DFT results

formula & space group & functional & result \\
\hline
Li2EuHfF8 & I-4 & r²SCAN & abs(m$_{spin}$) on Eu (SOC) 6.72 Bohr magnetons; net spin moment with SOC 6.98 μB per formula unit \\
CdPF$_{6}$Cl & P1 & r2SCAN+rVV10 & E$_{hull}$ 24 meV/atom; atomisation energy per atom 3.80 eV/atom; D$_{calc}$ 3.85 g/cm³ \\